First-principles data

an O vacancy with added N near the interface of amorphous HfO2 on amorphous In2O3, 1.3 Å into the amorphous In2O3 from interface 1 by HSE (remark: one site in one model; one charge is only metastable; the glass itself may hold the carrier; includes a wider rearrangement of the stack; this method missed its lab check) -> thermodynamic charge-state transition energy (+2/+1) measured from the valence band top of amorphous In$_2$O$_3$ 2.08 eV, thermodynamic charge-state transition energy (+1/0) measured from the valence band top of amorphous In$_2$O$_3$ 2.74 eV